DFT results

Q: What does r2SCAN+rVV10 give for polar orthorhombic (Pca21) ZrO2 with La on 12.5% of the cation sites and compensating vacancies on 3.12% of the O sites, with the dopants filling adjacent cation planes in turn, normal to the polar phase's b axis (stress-free, Zr28La4O62 cell) (remark: linear only in small fields)?
A: The mean static permittivity (at fixed strain) is 31.9, the static permittivity along the long axis a (at fixed strain) is 27.3, the static permittivity along b (at fixed strain) is 27.4 and the static permittivity along the polar axis c (at fixed strain) is 41.1.

Task: estimate the r2SCAN result for monoclinic (P21/c) ZrO2 with Ni on 9.38% of the cation sites and compensating vacancies on 4.69% of the O sites (stress-free, one quasi-random Zr29Ni3O61 cell).
Answer: mean static permittivity (at fixed strain) 18.9, lowest principal static permittivity (at fixed strain) 16.6, middle principal static permittivity (at fixed strain) 19.2 and highest principal static permittivity (at fixed strain) 20.9